Computed values

* short-circuited capacitor of monoclinic P21/c HfO2 (001) between O-terminated IrO2(100) electrodes, 8 cation planes thick, clamped to the polar phase's lattice, twofold axis a along the polar phase's long axis, rutile IrO2 strained to fit the film, abrupt single-domain model, at the narrower of its two interfaces: r2SCAN+rVV10 (remark: not checked against measurements; the electrode is strained by up to 5.1%; an electrode reconstructed; the film reconstructed here) distance between the film's outermost cation plane and the first electrode plane 1.74 Å, electrode rumpling (first atomic layer) 0.81 Å, area-normalized Bader charge of the adjacent half-electrode -1.21 e/nm², mean Bader charge q_Bader of the film's outermost O -1.15 e, height of the film's outermost O atom relative to its last cation plane 1.45 Å
* a shorted capacitor of wurtzite Zn0.67Mg0.33O (0001) between Al-ended RuAl(001) electrodes, 8 cation planes thick, ordered alloy with zigzag chains of the rarer cation, CsCl-type RuAl strained to fit the film, abrupt single-domain model, at the interface that the polarization points away from: r2SCAN+rVV10 (remark: not checked against measurements; the electrode is strained by up to 5.9%) distance between the film's outermost cation plane and the first electrode plane 2.41 Å, electrode rumpling (first atomic layer) 0.05 Å, area-normalized Bader charge of the adjacent half-electrode 6.45 e/nm², mean Bader charge q_Bader of the film's outermost O -1.54 e, height of the film's outermost O atom relative to its last cation plane 0.64 Å
* short-circuited W(110)/HfO2(001)/W(110) capacitor with a polar Pca2_1 film, 8 cation planes thick, bcc W strained to fit the film, abrupt single-domain model, polarization counted from cubic fluorite, with 1/2 O added and 1/2 H added for each outermost cation at its top interface, polarized away from the top interface, at the interface that the polarization points toward: r2SCAN+rVV10 (remark: not checked against measurements) distance between the film's outermost cation plane and the first electrode plane 2.56 Å, electrode rumpling (first atomic layer) 0.35 Å, area-normalized Bader charge of the adjacent half-electrode -0.14 e/nm², mean Bader charge q_Bader of the film's outermost O -1.26 e, height of the film's outermost O atom relative to its last cation plane 0.87 Å
* (001)-oriented ferroelectric PbZr0.5Ti0.5O3 film (P4mm) sandwiched between short-circuited nickel-terminated NiAl(001) electrodes, 17 cation planes thick, ending in (Zr,Ti)O2, ordered alloy, CsCl-type NiAl strained to fit the film, abrupt single-domain model, at the interface that the polarization points toward: r2SCAN+rVV10 (remark: not checked against measurements) distance between the film's outermost cation plane and the first electrode plane 1.75 Å, electrode rumpling (first atomic layer) 0.00 Å, area-normalized Bader charge of the adjacent half-electrode -0.64 e/nm², mean Bader charge q_Bader of the film's outermost O -1.25 e, height of the film's outermost O atom relative to its last cation plane -0.26 Å